Calculated properties

We ran r2SCAN meta-GGA on an In atom (bonded to 6 O at 2.04 to 2.48 Å) in a-In-Zn-O (cation ratio In:Zn = 2:1) (defect-free, quenched sample 8) (remark: such values missed their lab check, which had only other elements; a learned potential made the glass) and found that its QCC C_Q for In-115 is 143 MHz and its quadrupolar asymmetry is 0.65.
When an In atom (bonded to 5 O; 3.75 Å from the defect) at interstitial H (charge -1; as H on metal; nearest metals Ga at 1.8 Å, In at 1.9 Å, Ga at 2.2 Å, Ga at 3.2 Å and Ga at 3.3 Å) in amorphous In-Ga-Zn oxide (In:Ga:Zn = 1:4:1) is calculated with r2SCAN meta-GGA (remark: such values missed their lab check, which had only other elements; a learned potential made the glass; usually not the lowest form at this charge; includes a lasting rearrangement of the glass), the QCC C_Q for In-115 is 280 MHz and the quadrupolar asymmetry is 0.65.
When an In atom (bonded to 4 O; 3.00 Å from the defect) at an O vacancy holding two H (charge +2; as one H on metal and a hydroxyl; the missing O was bonded to 2 In and 2 Zn; nearest metals Zn at 1.9 Å, In at 2.1 Å, Zn at 2.6 Å, In at 3.0 Å and In at 3.6 Å) in amorphous In-Zn oxide (In:Zn = 1:1) is calculated with r2SCAN meta-GGA (remark: such values missed their lab check, which had only other elements; a learned potential made the glass), the QCC C_Q for In-115 is -327 MHz and the quadrupolar asymmetry is 0.79.
When an In atom (bonded to 5 O; 3.48 Å from the defect) at an O vacancy holding two H (charge 0; as two H on metals; the missing O was bonded to 2 In and 1 Zn; nearest metals Zn at 1.9 Å, In at 2.2 Å, In at 2.4 Å, Zn at 3.2 Å and In at 3.4 Å) in a-In-Zn-O (cation ratio In:Zn = 5:1) is calculated with HSE06 on r2SCAN geometries (remark: such values missed their lab check, which had only other elements; a learned potential made the glass; the structure isn't a minimum in HSE06), the QCC C_Q for In-115 is 325 MHz.
We ran r2SCAN meta-GGA on an In atom (bonded to 5 O at 2.06 to 2.27 Å) in amorphous indium gallium zinc oxide with an atomic ratio of In:Ga:Zn = 2:3:1 (defect-free, quenched sample 6) (remark: such values missed their lab check, which had only other elements; a learned potential made the glass) and found that its QCC C_Q for In-115 is -222 MHz and its quadrupolar asymmetry is 0.40.
When an In atom (bonded to 5 O; 3.73 Å from the defect) at an O vacancy holding one H (charge +1; as H on metal; the missing O was bonded to 2 In and 2 Zn; nearest metals Zn at 2.0 Å, In at 2.1 Å, In at 2.1 Å, Ga at 3.7 Å and Ga at 3.7 Å) in amorphous indium gallium zinc oxide with an atomic ratio of In:Ga:Zn = 5:1:6 is calculated with HSE06 on r2SCAN geometries (remark: such values missed their lab check, which had only other elements; a learned potential made the glass; includes a lasting rearrangement of the glass), the QCC C_Q for In-115 is -71 MHz.
When an In atom (bonded to 6 O; to 5 O without the defect; 3.41 Å from the defect) at an O vacancy with one H 2.6 Å away (charge -1; as H on metal; the missing O was bonded to 2 In and 2 Zn; the metals nearest to the vacant site are In at 1.6 Å, In at 2.0 Å, Zn at 2.2 Å, Zn at 2.3 Å and Ga at 3.4 Å) in InGaZnO4 (amorphous, low density, 5.24 g/cm³) is calculated with r2SCAN meta-GGA (remark: such values missed their lab check, which had only other elements; a learned potential made the glass; metals trap two of the electrons, and in HSE06 such forms are almost never as stable as charge +1; the sign means little, as η is near 1), the QCC C_Q for In-115 is -246 MHz and the quadrupolar asymmetry is 0.94.
When an In atom (bonded to 5 O; 3.20 Å from the defect) at an O vacancy holding one H (charge +1; as H on metal; the missing O was bonded to 5 Zn; nearest metals Zn at 1.9 Å, Zn at 2.0 Å, Zn at 2.1 Å, Zn at 2.4 Å and Zn at 2.5 Å) in a-In-Zn-O (cation ratio In:Zn = 1:2) is calculated with HSE06 on r2SCAN geometries (remark: such values missed their lab check, which had only other elements; a learned potential made the glass), the QCC C_Q for In-115 is -170 MHz.